CsSm2CuSe4 in Cmcm, No. 63 | r2SCAN | density 5.92 g/cm³ | energy above competing phases -18 meV/atom
cubic perovskite SrCrO3 in Pm-3m, No. 221 | r2SCAN+U | density 5.60 g/cm³ | energy above competing phases 46 meV/atom | states at Fermi level 0.57 per eV per atom
In2Se2S in Cc, No. 9 | PBEsol | density 5.00 g/cm³
RhIr2 in I4/mmm, No. 139 | PBE | density 18.81 g/cm³ | energy above competing phases -3 meV/atom | cohesive energy 6.82 eV/atom | states at Fermi level 1.01 per eV per atom
VB3O7 in P1, No. 1 | r2SCAN | density 2.42 g/cm³ | cohesive energy 6.40 eV/atom
half-Heusler ZrNiSn in F-43m, No. 216 | r2SCAN | density 7.81 g/cm³ | energy above competing phases -204 meV/atom | cohesive energy 5.29 eV/atom [experimental value: density 7.81 g/cm³ (MgAgAs type, X-ray density, X-ray powder diffraction)]
galenobismutite (PbBi2S4) | r2SCAN+rVV10 | density 7.15 g/cm³ | energy above competing phases -3 meV/atom | cohesive energy 3.45 eV/atom [experimental value: density 7.19 g/cm³ (galenobismutite, X-ray density, X-ray cell)]
Li2AgAl2 in R-3m, No. 166 | r2SCAN | density 3.84 g/cm³ | energy above competing phases -11 meV/atom | cohesive energy 2.87 eV/atom | states at Fermi level 0.17 per eV per atom
WMoS4 in P-6m2, No. 187 | r2SCAN+D4 | density 6.21 g/cm³ | energy above competing phases 0 meV/atom
LiPdCuH2 in R3m, No. 160 | r2SCAN | density 6.22 g/cm³ | cohesive energy 2.98 eV/atom | states at Fermi level 0.172 per eV per atom
Li2Ba2MoO6 in C2/m, No. 12 | r2SCAN | density 5.51 g/cm³ | cohesive energy 5.30 eV/atom
SnSb2As2 in R-3m, No. 166 | rev-vdW-DF2 | density 6.68 g/cm³ | states at Fermi level 0.58 per eV per atom
MgMoO4 in P-421m, No. 113 | BEEF-vdW | density 4.47 g/cm³
NaPrCl4 in P3, No. 143 | r2SCAN+rVV10 | density 3.64 g/cm³ | energy above competing phases 6 meV/atom
Na3AuS2 in R-3c, No. 167 | r2SCAN+rVV10 | density 4.03 g/cm³ | energy above competing phases -19 meV/atom | cohesive energy 3.26 eV/atom
LaPdBi2 in P4/nmm, No. 129 | r2SCAN | density 9.97 g/cm³ | energy above competing phases 21 meV/atom | states at Fermi level 0.62 per eV per atom
CeCo12B6 in R-3m | r2SCAN | density 8.11 g/cm³ | energy above competing phases -8 meV/atom | cohesive energy 5.40 eV/atom | states at Fermi level 0.47 per eV per atom
K2NbVO6 in Amm2, No. 38 | r2SCAN | density 4.13 g/cm³ | cohesive energy 5.60 eV/atom
Ti2Mo3Si3 in I4/m, No. 87 | r2SCAN+rVV10 | density 6.74 g/cm³ | energy above competing phases -19 meV/atom | cohesive energy 5.93 eV/atom | states at Fermi level 0.63 per eV per atom
La2RhN3 in Immm, No. 71 | PBE | density 7.52 g/cm³ | energy above competing phases -52 meV/atom | cohesive energy 5.92 eV/atom | states at Fermi level 0.41 per eV per atom
AgHg2Pt3Se6 in P-3m1, No. 164 | r2SCAN | density 9.99 g/cm³ | energy above competing phases 35 meV/atom | cohesive energy 3.34 eV/atom | states at Fermi level 0.36 per eV per atom
Cu5Zn4Ga in R-3m, No. 166 | r2SCAN | density 8.59 g/cm³ | energy above competing phases 17 meV/atom | cohesive energy 2.92 eV/atom | states at Fermi level 0.22 per eV per atom
BaAu2Bi2 in P4/nmm, No. 129 | r2SCAN+rVV10 | density 11.03 g/cm³ | energy above competing phases 12 meV/atom | cohesive energy 3.55 eV/atom | states at Fermi level 0.40 per eV per atom
ilmenite-type ZnTiO3 in R-3 | r2SCAN | density 5.20 g/cm³ | energy above competing phases 9 meV/atom | cohesive energy 5.59 eV/atom [experimental value: density 5.12 g/cm³ (298 K)]
V2WOs in Fm-3m, No. 225 | r2SCAN | density 14.19 g/cm³ | energy above competing phases -15 meV/atom | cohesive energy 6.66 eV/atom | states at Fermi level 0.46 per eV per atom
CsSiI3 in R3m, No. 160 | r2SCAN+rVV10 | density 4.42 g/cm³ | energy above competing phases 120 meV/atom | cohesive energy 2.80 eV/atom
Sr3GeNb2O10 in Cmcm, No. 63 | r2SCAN | density 5.46 g/cm³ | energy above competing phases 33 meV/atom | cohesive energy 6.11 eV/atom
RbAc2CuTeS3 in Cmcm, No. 63 | r2SCAN | density 5.39 g/cm³ | energy above competing phases 56 meV/atom | cohesive energy 4.65 eV/atom
CaAg2Si2 in I4/mmm | PBE | density 5.34 g/cm³ | energy above competing phases -16 meV/atom | cohesive energy 3.51 eV/atom | states at Fermi level 0.28 per eV per atom
BaRhH in P4/mmm, No. 123 | r2SCAN+rVV10 | density 7.15 g/cm³ | energy above competing phases 87 meV/atom | cohesive energy 3.82 eV/atom | states at Fermi level 0.06 per eV per atom
Li3Sc3Ge2As in P-62m, No. 189 | PBEsol | density 4.09 g/cm³ | states at Fermi level 0.74 per eV per atom
AcBi2O4Cl in P4/mmm, No. 123 | r2SCAN | density 8.31 g/cm³ | energy above competing phases -3 meV/atom | cohesive energy 4.73 eV/atom